Simulation summary

BN, F migration by the interstitial mechanism, zinc-blende, charge +1 by RPA+ on r2SCAN's orbitals (remark: r2SCAN's barrier changed by +0.38 eV from the smaller supercell to the larger, so it may not be converged in the cell's size; this method missed its lab check) → activation energy for 3D migration 1.81 eV
4H-silicon carbide, Cu diffusing interstitially, q=+1 by r²SCAN (remark: this method missed its lab check) → activation energy for 3D migration 1.67 eV
BaCuScS3 [Cmcm], Cu migration by the vacancy mechanism, charge: 1, path: the easiest by HSE06 on a learned potential's paths → diffusion energy barrier 1.99 eV
rhombohedral lithium tantalate [R3c, No. 161], C diffusing interstitially, q=+4 by HSE (remark: In r2SCAN a form with the displaced host atom further from the guest, or the host further rearranged, lies up to 0.2 eV below the lowest compact form) → migration barrier for 3D diffusion 1.67 eV
HfZrO4, Ar migration by the interstitial mechanism, ordered ferroelectric, charge 0 by RPA+ on r2SCAN's orbitals (remark: r2SCAN's barrier changed by -0.35 eV from the smaller supercell to the larger, so it may not be converged in the cell's size; this method missed its lab check) → diffusion barrier along [0 0 1] 1.53 eV
α-bismuth(III) selenide, Se vacancy diffusion, ion charge: -2, path: the easiest by r2SCAN+rVV10 on a learned potential's paths → diffusion energy barrier 1.12 eV
zinc-blende indium(III) phosphide [F-43m, No. 216], diffusion of In-site B via In vacancies, q=-3 by HSE → migration barrier for 3D diffusion 2.84 eV, maximum E_saddle among steps that move the dopant 2.84 eV
bulk 2H-molybdenum disulphide, N diffusing interstitially, q=-1 by RPA+ on HSE06's orbitals (remark: The program warned of gap_may_close; this method missed its lab check) → energy barrier for diffusion within the (0 0 1) plane 2.56 eV